Q: What does r2SCAN meta-GGA give for Rb2CdGeSe4 in I-42m?
A: The net spin moment is 0.00 μ_B/atom.

Task: estimate the r2SCAN meta-GGA result for In4As3N in P-43m.
Answer: bulk modulus B0 69 GPa

Q: What does r2SCAN meta-GGA give for the (10-11) surface of Na2ReO3 in P63/mcm?
A: The specific surface energy is 0.63 J/m2.

Task: estimate the r2SCAN meta-GGA result for the Ba-Cd-Sn compound BaCdSn3 in I4mm.
Answer: calculated energy gap 0.00 eV

Task: estimate the B3LYP result for Mg8Hg7SiO16 in C2/m.
Answer: V/N 13.7 Å³ per atom

Task: estimate the r2SCAN+rVV10 result for the (-111) surface of Na6MgZr3Si2O8(PO4)4 in P1.
Answer: specific surface energy 0.88 J/m2

Task: estimate the r2SCAN meta-GGA result for holmium zirconium nitride (HoZrN2) in R-3m.
Answer: E_form -2.02 eV per atom

Task: estimate the DFT-LDA result for palladium tin arsenide (Pd8Sn2As) in P4/mmm.
Answer: E_form -0.52 eV per atom